{"compound": "Rh6PtGa", "space_group": "C2/m", "system": "neutral Ga vacancy, 32-atom cell", "method": "HISS", "density of states within about 0.4 eV of the Fermi level [states/eV per atom]": 0.721}
{"compound": "Ga6P3As2Sb", "space_group": "#6", "system": "neutral point defect Sb_As (site 1 of 2), 24 atoms per supercell", "method": "HSE06", "computed widest gap near the Fermi level [eV]": 1.372, "computed gap between filled and empty levels [eV]": 1.372}